Computed values

NaIO₂H₂ [Cmcm, No. 63] by SevenNet-0 (machine-learned potential) (remark: doubtful: it relaxed to a cell whose proportions differ from the given one's by over 8%) → energy of formation -0.2 eV per atom
CsCl-type MgPd by WC (remark: doubtful) → mean Fermi velocity 6.499 10⁵ m/s
Ruddlesden-Popper SnBa₂O₄, (001) biaxial strain, ε = -1.5% by GGA-PBEsol → energy relative to the unstrained cell 5.105 meV/atom, mean in-plane stress, positive in tension -3.235 GPa
Sn₂HfGeO₈ [Pm, No. 6] by PBE+U → hole mass (harmonic mean over directions) 2.485 m_e
Bi₂Na₂S₃Te [Cm, No. 8], uniaxial [100] strain of +0.8% by GGA-PBE → hole mass (harmonic mean over directions) 0.721 m_e, energy relative to the unstrained cell 0.146 meV/atom, uniaxial stress, positive in tension 0.305 GPa
Ti3NbO8 [P2/m] by GGA-PBE → volume 11 Å³ per atom
CdHgS2 [Pmn21], on the lattice of CdHgSe2 by Stillinger-Weber (force field) → shear modulus (Hill average) 29.20 GPa, Young's modulus (Hill average) 72.18 GPa, Poisson's ratio (Hill average) 0.236, longitudinal speed of sound in a polycrystal 3.882 km/s, transverse speed of sound in a polycrystal 2.282 km/s, elastic Debye temperature 248.2 K
Tm9Mn4C [Cmcm] by GGA-PBE → energy of formation 0.1 eV per atom